{"compound": "ordered Ga₀.₂₅Al₀.₇₅P", "space_group": "P-43m, No. 215", "system": "Na_Al, atomically ordered alloy", "method": "DD-RSH-CAM", "emission bandwidth at 300 K for electron capture by a center of charge -1 [eV]": 0.33}
{"compound": "m-hafnium(IV) oxide", "system": "Cuᵢ-Al_Hf, q = +1, S = 1/2, approximately C1 symmetry", "method": "PBEsol on HSE06 geometries", "net spin magnetization summed over all Al sites [electrons]": 0.00, "net spin magnetization summed over all Cu sites [electrons]": 0.53, "net spin magnetization summed over all Hf sites [electrons]": 0.00, "net spin magnetization summed over all O sites [electrons]": 0.47}